Calculated properties

The reaction OH(surface) + 1/2 Cl2(g) → Cl(surface) + 1/2 O2(g) + 1/2 H2(g) on hydroxylated monoclinic HfO2(-111) with terminal and bridging OH coverages of 2.3 and 2.3 per nm², in which 4.6 OH per nm² have been replaced by Cl (1.31 nm² cell) was studied in HSE06//r2SCAN+rVV10 (remark: not checked against measurements), where its mean reaction energy (from zero up to this coverage) equals 1.38 eV. Within detailed balance with unit sticking on rev-vdW-DF2, Si3H8 adsorbed on Si-terminated C54-TiSi2(111) (remark: this method missed its lab check on binding energies; some starts fell apart, so it may be short-lived) is found to have a log10 of the desorption rate constant in s⁻¹ (200 °C) of 9.7, a log10 of the desorption rate constant in s⁻¹ (300 °C) of 11.1 and a log10 of the desorption rate constant in s⁻¹ (400 °C) of 12.1. Within LC-ωPBE-D3(BJ)/SMD//B3LYP-D4, the reaction SiF3-Si(SiH3)3 + OH⁻ (Si-Si cleavage, aqueous, Si cluster model) (3 further explicit waters, etchant at 1 mol/L, associative path) (remark: this method missed its lab check) is found to have a Gibbs energy of the reactant complex relative to the separated reactants (25 °C) of 46.5 kJ/mol, a Gibbs energy of the first intermediate relative to the separated reactants (adduct, 25 °C) of -71.4 kJ/mol, a Gibbs energy of the second transition state relative to the separated reactants (Si-Si breaks, 25 °C) of -16.0 kJ/mol, a Gibbs energy of the second intermediate relative to the separated reactants (with the bond broken and a new group on the center, 25 °C) of -22.6 kJ/mol, a Gibbs energy of the third intermediate relative to the separated reactants (with the bond broken and a new group on the center, 25 °C) of -13.4 kJ/mol and a Gibbs energy of the fourth transition state relative to the separated reactants (H transfer, 25 °C) of -13.6 kJ/mol. Within r2SCAN+SOC + Boltzmann transport with a constant mean free path, tetragonal Nb5Cu4Si4 (I4/m) (r2SCAN structure) (remark: the same calculation in r2SCAN missed its lab check) is found to have an ordinary weak-field Hall coefficient at 295 K (negative if electron-like) (field along a) of 1.47 ×10⁻¹⁰ m³/C, an ordinary weak-field Hall coefficient at 295 K (negative if electron-like) (field along c) of -7.37 ×10⁻¹⁰ m³/C and an ordinary weak-field Hall coefficient at 295 K (negative if electron-like) (averaged over directions) of -1.48 ×10⁻¹⁰ m³/C.